Simulation summary

In2BiSbS6 (space group Pmn21, no. 31)
functional: MACE-MPA-0 (machine-learned potential)
remark: without LO-TO splitting
top optical phonon: 328 cm⁻¹

2H-germanium carbide
functional: PBEsol+SOC
remark: doubtful: it includes the strain energy of another functional's geometry
energy relative to the R3m structure: 2.66 meV/atom